Computed values

formula & space group & method & Voigt–Reuss–Hill shear modulus [GPa] & VRH-averaged elastic modulus E [GPa] & Poisson's ratio (Hill) & polycrystalline longitudinal sound velocity [km/s] & S-wave velocity of the polycrystalline material [km/s] & Debye temperature from elastic constants [K] \\
\hline
ScZr4Cd & Cmmm & PET-MAD-S 1.6 (machine-learned potential) & 28.71 & 76.01 & 0.324 & 4.173 & 2.129 & 250.4 \\